[r2SCAN+U] Ca₂FeO₄ (space group Pnma, no. 62): maximum on-site magnetic moment = 3.15 μ_B, magnetization = 0.46 T, energy by which FM order is favored over the best competing order = 4 meV per magnetic atom
[DFT (PBE)] LuIr3Ge2 (space group P6/mmm): magnetic moment per atom = 0.00 μB/atom
[DFT (r2SCAN)] TiNbAs (space group P4/nmm, no. 129): ΔHf = -0.71 eV atom⁻¹
[an optimally tuned hybrid (PBE-based, with a spin-orbit correction)] KNa₂BiF₆ (space group Pmn2₁, no. 31): calculated energy difference ΔEg between the smallest direct and fundamental band gaps using the optimally tuned (OT) hybrid = 0.18 eV
[DFT (r2SCAN)] LuCmO₃ (space group Cm, no. 8): ΔHf = -3.66 eV atom⁻¹
[DFT (PBE)] HfTaTe (space group P4/nmm): crystal density = 11.16 g cm⁻³, energy relative to competing phases = 20 meV/atom, cohesive energy Ec = 6.09 eV atom⁻¹, density of states at the Fermi level = 0.62 per eV per atom
[DFT (r2SCAN)] LiYGe (space group P-62m, no. 189): volume = 20.5 A^3/atom
[r2SCANh] Sr₅Lu₈O₁₇ (space group C2/m, no. 12): volume = 14.2 A^3/atom